Calculated properties

1. 4H-SiC, doped with 10^20.15 cm⁻³ Al, grown at 2100 °C with anion share 1: HSE06 defect energies in mass action common logarithm of the number of holes per cubic centimeter 19.13, log10 of the compensating charge density in cm⁻³ 17.18, thermodynamic supersaturation -0.0406 eV
2. Si, doped with 10^19.84 cm⁻³ Ga, grown at 880 °C: VASP (PBEsol with hybrid band edges) common logarithm of the number of holes per cubic centimeter 19.84, log10 of the compensating charge density in cm⁻³ 16.13, thermodynamic supersaturation 0.194 eV
3. GaSe grown at 600 °C (anion share 0) with Be at a doping level of 10^15.3 cm⁻³: our DFT code (r2SCAN) common logarithm of the number of holes per cubic centimeter 15.16, acceptor transition level relative to the VBM 0.178 eV, log10 of the compensating charge density in cm⁻³ 14.24, solid solubility as log10(atoms/cm³) 17.08, thermodynamic supersaturation -0.450 eV
4. GaSb grown at 700 °C (anion share 1) with Be at a doping level of 10^19.72 cm⁻³: VASP (PBEsol) common logarithm of the number of holes per cubic centimeter 19.73, log10 of the compensating charge density in cm⁻³ 15.5, solid solubility as log10(atoms/cm³) 20.56, thermodynamic supersaturation -0.478 eV
5. ZnTe, doped with 10^16.8 cm⁻³ Cu, grown at 600 °C with anion share 0.98: our DFT code (r2SCAN) common logarithm of the number of holes per cubic centimeter 18.34, thermodynamic supersaturation -0.975 eV
6. AlSb, doped with 10^19.3 cm⁻³ Be, grown at 500 °C with anion share 1: VASP (PBEsol with hybrid band edges) common logarithm of the number of holes per cubic centimeter 19.30, solid solubility as log10(atoms/cm³) 18.44, thermodynamic supersaturation 0.271 eV
7. B-doped Si with a doping level of 10^19.45 cm⁻³ and a growth temperature of 1200 °C: HSE (25% exact exchange in Si, 33% in Ge) defect energies with mass action common logarithm of the number of holes per cubic centimeter 19.45, thermodynamic supersaturation -0.109 eV
8. CuGaS2, doped with 10^15 cm⁻³ Mg, grown at 850 °C with anion share 1 and copper share 1: VASP (PBEsol with hybrid band edges) common logarithm of the number of holes per cubic centimeter 17.53, log10 of the compensating charge density in cm⁻³ 19.27, thermodynamic supersaturation -1.21 eV